Computed values

compound; case; theory; F 2p character of the added electron's orbital in the geometry-optimised anion [%]; P 3s character of the added electron's orbital in the geometry-optimised anion [%]; P 3p character of the added electron's orbital in the geometry-optimised anion [%]; portion of the geometry-optimised anion's extra-electron orbital falling outside the shells occupied in the free atoms [%]; root-mean-square (RMS) radius of the orbital occupied by the extra electron in the geometry-optimized anion [Å]
gaseous PF5; name: phosphorus pentafluoride; ωB97M-V//ωB97X-D3(BJ); 35; 28; 27; 8; 1.6